Computed values

crystal, system, theory, remark, result
polar orthorhombic (Pca21) HfO2 with Y on 12.5% of the cation sites and Ta on 12.5% of the cation sites, "stress-free, one quasi-random Hf24Y4Ta4O64 cell, uniform polarization reversal with the polar and spacer layers swapping roles", r2SCAN meta-GGA, not checked against measurements; another path to the same state is lower, ferroelectric switching barrier 43.6 meV per formula unit
surface-fluorinated monoclinic ZrO₂(1̄11) (F coverage: 18.0 atoms/nm²), "reaction Zr(NMe2)2* + F* + Ga(NMe2)3(g) → Zr(NMe2)3* + GaF(NMe2)2(g) at a top Zr atom (originally bonded to already come out onto the surface, 6.4 Å from its site, and has 6 F), on a reconstructed surface, cell area 1.33 nm²", HSE06-D3(BJ)//r2SCAN+rVV10, "not checked against measurements; includes a rearrangement of the surface; the surface has many rebuilt forms, and lower ones may exist; the surface is metastable, as it has a lower form", reaction energy of the ligand's uptake 0.63 eV